Calculated properties

crystal & space group & theory & maximum ρλ over the transport axes [×10⁻¹⁶ Ω m²] \\
\hline
Ti$_5$Ta$_5$Nb$_2$ & P$\bar{1}$ & DFT (r2SCAN) & 10.7 \\
Y$_3$Rh$_7$P$_4$ & C2/m & DFT (r2SCAN) & 23.6 \\
CaAu$_3$Sn$_2$ & C2/m & DFT (r2SCAN) & 26.7 \\
La3MnC3 & Cmcm, #63 & DFT (r2SCAN) & 35.9 \\